Simulation summary

With r2SCAN with HSE06's shift, we obtain for glassy Hf20.6Al12.8Ti2.1O64.5 (remark: a learned potential made the glass) a calculated Tauc bandgap E_g of 4.46 eV and a real part of the refractive index at 633 nm of 1.981.
With r2SCAN with HSE06's shift, we obtain for amorphous Hf79Zr21 oxynitride with 7% N (remark: a learned potential made the glass) a calculated Tauc bandgap E_g of 4.31 eV and a real part of the refractive index at 633 nm of 2.180.
Calculations on glassy Si–Zr–Ca–O–N (26 at.% Si, 5 at.% Zr, 4.6 at.% Ca, 59.9 at.% O and 4.5 at.% N) with r2SCAN with HSE06's shift (remark: a learned potential made the glass) yield a calculated Tauc bandgap E_g of 5.41 eV and a real part of the refractive index at 633 nm of 1.641.
Calculations on glassy Sn22Si8.5In3.4O66.1 with r2SCAN with HSE06's shift (remark: a learned potential made the glass) yield a calculated Tauc bandgap E_g of 2.74 eV and a real part of the refractive index at 633 nm of 1.935.
Calculations on glassy GeSbTeSe (atomic ratio Ge:Sb:Te:Se = 44:6:29:21) with r2SCAN with HSE06's shift (remark: a learned potential made the glass; this method failed a lab check: Tauc gap, between like materials) yield a calculated Tauc bandgap E_g of 0.583 eV.
Calculations on glassy SiAsTe (atomic ratio Si:As:Te = 33:9:58) with r2SCAN with HSE06's shift (remark: a learned potential made the glass; this method failed a lab check: Tauc gap, between like materials) yield a calculated Tauc bandgap E_g of 1.13 eV.
Calculations on glassy Zr20Bi6.5Ti5.5Hf2.4O65.6 with r2SCAN with HSE06's shift (remark: a learned potential made the glass) yield a calculated Tauc bandgap E_g of 4.11 eV and a real part of the refractive index at 633 nm of 2.254.
Calculations on glassy La–O–N (42.4 at.% La, 45.5 at.% O and 12.1 at.% N) with r2SCAN with HSE06's shift (remark: a learned potential made the glass) yield a calculated Tauc bandgap E_g of 2.93 eV and a real part of the refractive index at 633 nm of 2.257.
With r2SCAN with HSE06's shift, we obtain for glassy Al20.9Y9.3Si6.6B1.9O61.3 (remark: a learned potential made the glass) a calculated Tauc bandgap E_g of 6.19 eV and a real part of the refractive index at 633 nm of 1.715.
With r2SCAN with HSE06's shift, we obtain for glassy GeSbTeSe (atomic ratio Ge:Sb:Te:Se = 25:14:6:55) (remark: a learned potential made the glass; this method failed a lab check: Tauc gap, between like materials) a calculated Tauc bandgap E_g of 1.32 eV.
With r2SCAN with HSE06's shift, we obtain for amorphous Ta95Y5 oxide (remark: a learned potential made the glass) a calculated Tauc bandgap E_g of 4.69 eV and a real part of the refractive index at 633 nm of 2.124.
With r2SCAN with HSE06's shift, we obtain for glassy Si–B–O–N (23.3 at.% Si, 16.2 at.% B, 40 at.% O and 20.6 at.% N) (remark: a learned potential made the glass) a calculated Tauc bandgap E_g of 5.00 eV and a real part of the refractive index at 633 nm of 1.634.
Calculations on glassy Zr₀.₄₁La₀.₃₂Al₀.₂₇O₁.₇₀₅ with r2SCAN with HSE06's shift (remark: a learned potential made the glass) yield a calculated Tauc bandgap E_g of 5.39 eV and a real part of the refractive index at 633 nm of 2.036.
With r2SCAN with HSE06's shift, we obtain for glassy Ti17.9La15.1Hf2.9O64.2 (remark: a learned potential made the glass) a calculated Tauc bandgap E_g of 4.48 eV and a real part of the refractive index at 633 nm of 2.177.
Calculations on amorphous Si90B10 oxide with r2SCAN with HSE06's shift (remark: a learned potential made the glass) yield a calculated Tauc bandgap E_g of 8.30 eV and a real part of the refractive index at 633 nm of 1.453.
With r2SCAN with HSE06's shift, we obtain for glassy Zr26.1Si5.2Sr3.1O65.6 (remark: a learned potential made the glass) a calculated Tauc bandgap E_g of 5.22 eV and a real part of the refractive index at 633 nm of 2.072.